Calculated properties

Li₂O (010) (space group Pnma, #62), 9.3 Å thick by r2SCAN => surface energy 0.9 J m⁻²
N₂TeU₂ (space group I4/mmm, #139), C-for-N substitution (CN), sublattice concentration 1/10 by HSE06 (remark: doubtful: it includes the strain energy of another functional's geometry) => substitution energy 2.8 eV